Simulation summary

vdW-DF-cx+U gives Cu2Ni2O6Te (C2/m) a magnetic moment of 0.4 μB/atom. HSE06+D3(BJ) gives PoSZr (Pnma) (uniaxial strain ε = +1% along [100]) a volume of 26 Å³/atom. PBEsol+DMFT predicts that PbTi5 (Cmmm) ((001) biaxial strain, ε = +1%) has a largest lasting moment of a d shell in the paramagnet of 0.650 μB, a largest instantaneous moment of a d shell of 1.755 μB and a mass enhancement of the quasiparticles of 1.393. r2SCAN+D3(BJ) predicts that NbSe6Te2W3 (P3m1) has a density of 8.620 g/cm³, a mean distance to the nearest neighbour of 2.581 Å, a lattice constant a of 3.395 Å, a lattice constant c of 26.50 Å and a mean distance from the W site to its 6 nearest neighbours of 2.600 Å.